DFT results

Formula & Symmetry & Case & Theory & Remark & Result \\
\hline
Sr$_2$Zn$_4$GaSn$_3$ & No. 115 & Bi substituting for Sn (Bi$_{\mathrm{Sn}}$) (4-fold site), 1-in-12 replacement & DFT (r2SCAN) & - & N(E) within ~0.4 eV of E$_F$ 0.231 states/eV per atom \\
ε-Ti$_2$N & No. 136 & vanadium substituting for Ti, x_V = 25% & SCAN+rVV10 & doubtful: the average over energy may be far from the value at the Fermi level itself, and can even change the other way & N(E) within ~0.4 eV of E$_F$ 0.551 states/eV per atom \\
Ti$_2$TaSi$_5$Ge & No. 1 & - & hybrid DFT (HSE06) & - & N(E) within ~0.4 eV of E$_F$ 0.241 states/eV per atom; mixing energy relative to Ti$_2$TaGe$_6$ and Ti$_2$TaSi$_6$ in the C222 structure 9.207 meV/atom \\
Hf3W2Ti3Si8 & Pm & - & DFT (PBEsol) & - & N(E) within ~0.4 eV of E$_F$ 0.521 states/eV per atom \\
ZrNbSn$_2$S$_8$ & No. 6 & Ga substituting for Sn (Ga$_{\mathrm{Sn}}$) (site 2 of 2), 1-in-8 replacement & r2SCAN+D3(BJ) & - & N(E) within ~0.4 eV of E$_F$ 0.188 states/eV per atom \\
Ca$_8$La$_2$Y$_6$Te$_{15}$S & No. 8 & - & r2SCAN+SOC & - & N(E) within ~0.4 eV of E$_F$ 0.430 states/eV per atom \\
Sr3Pd2As3 & P21/m & - & DFT (PBEsol) & - & N(E) within ~0.4 eV of E$_F$ 0.367 states/eV per atom \\
ScRuPtSn & No. 119 & Sb substituting for Sn (Sb$_{\mathrm{Sn}}$), 1-in-8 replacement & TM & - & N(E) within ~0.4 eV of E$_F$ 0.310 states/eV per atom \\
Sc$_3$In$_5$ & No. 65 & - & DFT (LDA) & - & N(E) within ~0.4 eV of E$_F$ 0.655 states/eV per atom \\
Si$_4$C$_3$Ge & No. 31 & - & DFT (PBEsol) & - & N(E) within ~0.4 eV of E$_F$ 0.133 states/eV per atom \\
delafossite PtCoO$_2$ & - & Mg substituting for Pt (Mg$_{\mathrm{Pt}}$), 1-in-7 replacement & DFT (r2SCAN) & - & N(E) within ~0.4 eV of E$_F$ 0.099 states/eV per atom \\
Ba2Au3AgGa4 & C222 & La substituting for Ba, 1 in 6 & WC & - & N(E) within ~0.4 eV of E$_F$ 0.527 states/eV per atom \\
Sc$_2$Zn$_2$Si & No. 12 & - & WC & - & N(E) within ~0.4 eV of E$_F$ 0.668 states/eV per atom \\
YSc$_3$C$_2$S$_2$ & No. 156 & - & DFT (PBEsol) & - & N(E) within ~0.4 eV of E$_F$ 0.112 states/eV per atom; polycrystalline shear modulus in the Voigt-Reuss-Hill approximation 89.58 GPa; VRH Young's modulus 217.8 GPa; elastic constant C$_{11}$ 239.8 GPa; elastic constant C$_{12}$ 72.27 GPa; elastic constant C$_{13}$ 64.36 GPa \\
Nb$_3$V$_4$Sn$_2$ & No. 164 & - & hybrid DFT (HSE06) & doubtful: a missing or small moment may come from starting with too little spin, or none & N(E) within ~0.4 eV of E$_F$ 0.736 states/eV per atom \\
VRh3 & Pm-3m & - & vdW-DF3-opt1 & - & N(E) within ~0.4 eV of E$_F$ 0.759 states/eV per atom \\